* 4H-ZnS(11-20), film thickness 3.8 Å: DFT (PBEsol) ionization potential (IP) 6.20 eV [expt.: ZnS (phase not stated): ionisation energy = 7.5 eV]
* MgO: SCAN calculated band gap 5.75 eV [expt.: band gap = 7.8 eV (rock-salt, approximate)]